DFT results

| crystal | space group | case | theory | remark | result |
|---|---|---|---|---|---|
| gaseous SbOBr2 | - | name: dibromooxoantimony | binary-encounter-Bethe (BEB) theory on Hartree-Fock orbitals with an ωB97M-V threshold | not checked against measurements; its ionization threshold is unsure | total electron-impact ionization cross section at 100 eV 11.9 Å²; total electron-impact ionization cross section at 200 eV 9.07 Å²; total electron-impact ionization cross section at 500 eV 5.17 Å²; total electron-impact ionization cross section at 1000 eV 3.10 Å² |
| gaseous SbCl2(NMe2) | - | name: dichloro(dimethylamido)antimony | CCSD(T)//ωB97X-D3(BJ) | not checked against measurements | vertical ionization energy 8.92 eV; adiabatic ionization energy 8.22 eV; adiabatic electron affinity 1.40 eV; anion vertical detachment energy 2.89 eV |
| a shorted capacitor of polar (Pca21) HfO2 (001) between O-ended IrO2(100) electrodes | - | 8 cation planes thick, rutile IrO2 strained to fit the film, abrupt single-domain model, polarization counted from cubic fluorite | LDA on r²SCAN+rVV10 geometries | the same calculation in HSE06 missed its lab check; the electrode is strained by up to 5.1%; the film became distorted at an interface | electron barrier (interface that the polarization points away from) 3.35 eV; electron barrier (interface that the polarization points toward) 1.58 eV; hole barrier (interface that the polarization points away from) 0.92 eV; hole barrier (interface that the polarization points toward) 2.69 eV |
| elementary step HCO* + * → CO* + H* on TaSi₂(101̄2) with Si termination | - | - | r²SCAN+rVV10//rev-vdW-DF2 | the same calculation in rev-vdW-DF2 missed its lab check; the surface itself rearranges | activation barrier from the adsorbed reactant 0.92 eV |
| amorphous Al2O3 with 7.2 OH per nm² | - | MoCl5 adsorbed on a full inhibitor layer of pyrrole (bound by pyrrole + OH* → C4H4N* + H2O; 2.7 per nm²), 1.11 nm² cell | r²SCAN+rVV10 | not checked against measurements; one patch of a glass that a learned potential made; the slab has a lower form | molecular adsorption energy (negative if bound) -1.51 eV |
| amorphous In-Ga-Zn oxide (In:Ga:Zn = 2:1:2) | - | H atom (neighbours Zn at 1.63 Å (which has 3 O), Zn at 1.72 Å (3 O); nearest O at 2.85 and 2.87 Å) at an O vacancy holding two H (charge 0; as two H on metals; the missing O was bonded to 1 In, 1 Ga and 2 Zn; nearest metals Zn at 2.0 Å, Zn at 2.0 Å, Ga at 2.5 Å, In at 2.8 Å and Zn at 3.1 Å) | LAK on r²SCAN geometries | such values missed their lab check, which had only other elements; a learned potential made the glass; includes a lasting rearrangement of the glass | quadrupole coupling C_Q of ²H 0.059 MHz; field-gradient asymmetry η 0.57 |
| magnesium aluminum oxide spinel | Fd3̄m | F interstitial (Fᵢ) | DFT (r2SCAN) | the guest may have taken a host atom's site; this charge state isn't settled | Bader charge of the F atom (defect charge +2) -0.93 e |
| elemental silicon | P6₃/mmc | Ti-on-Si substitutional defect at the (0001)-plane I3 (T2) SF, charge state 0, relative to its bulk site | r²SCAN (VASP) | not checked against measurements | site energy (1.2 Å from the fault's middle, in hexagonal stacking) 0.087 eV; site energy (2.0 Å from the fault's middle, in cubic stacking) 0.080 eV; site energy (4.3 Å from the fault's middle, in cubic stacking) 0.069 eV; site energy (5.1 Å from the fault's middle, in hexagonal stacking) 0.080 eV; site energy (13.8 Å from the fault's middle, in hexagonal stacking) 0.002 eV |
| the aqueous cleavage of the Zr-N bond of Zr(OH)3-NHZr(OH)3 (a cluster model of the oxidised surface of a nitride of Zr) by water | - | 3 further explicit waters, in pure water, hydrolysis | PBE0-D3(BJ)/SMD//B3LYP-D4 | this method missed its lab check; includes the metal's uptake of water; the metal may hold too few waters; forms with a further bridge, which can be much lower, were left out | Gibbs energy of the reactant complex relative to the separated reactants (25 °C) -113.9 kJ/mol; Gibbs energy of the product complex relative to the separated reactants (25 °C) -163.5 kJ/mol |
| polar orthorhombic (Pca21) HfO2 with La on 6.25% of the cation sites and Ta on 6.25% of the cation sites | - | (001) film at 0% biaxial strain, one quasi-random Hf28La2Ta2O64 cell | DFT-PBEsol | not checked against measurements | lattice constant a 5.251 Å; lattice constant b 5.057 Å; lattice constant c 5.078 Å |
| bare W(110) versus amorphous Si3N4 with 4.3 NH2 and 4.3 NH per nm² | - | initial uptake of dichlorobis(cyclopentadienyl)hafnium after the inhibitor bis(dimethylamino)dimethylsilane (100 Pa; a layer with a one-molecule gap in each cell wherever it stays), precursor at 10 Pa | transition-state theory on r²SCAN+rVV10 (no better than guessing on published processes) | this method missed its lab check on sticking probabilities; first steps on ideal surfaces, not a film's selectivity; one patch of a glass that a learned potential made; the reference surface relaxed to a lower form; the slab has a lower form; this approach missed its lab check on selectivity; uptake on W(110) may be too high | log10 of the uptake rate on W(110) over that on Si3N4 (150 °C) 8.2; log10 of the uptake rate on W(110) over that on Si3N4 (250 °C) 7.2 |
| the aqueous oxidation of the Ge-Ge bond of Ge(OH)3-GeH3 (a cluster model of germanium) by H2O2 | - | 3 further explicit waters, etchant at 1 mol/L, multistep oxidation | PBE0-D3(BJ)/SMD//B3LYP-D4 | this method missed its lab check; ωB97M-V's barriers for Ge and SiGe are far above those from measured etch rates | Gibbs energy barrier at 25 °C (largest rise from the reactants or any minimum reached first) 110.0 kJ/mol; log10 of the Eyring rate per bond in s⁻¹ (25 °C, 1 mol/L of etchant) -6.5 |